## indium(I) sulfide [Cmcm, No. 63]
PBEsol results
cell volume per atom: 23.9 Å^3/atom